According to LDA, a CuScP₂Se₆ monolayer isostructural with monolayer CuInP₂S₆ (relaxed from a polar start, dipole pointing up) (remark: not checked against measurements; it has no polar well) has a valence band maximum relative to the vacuum above of -5.355 eV and a conduction band minimum relative to the vacuum above of -4.674 eV.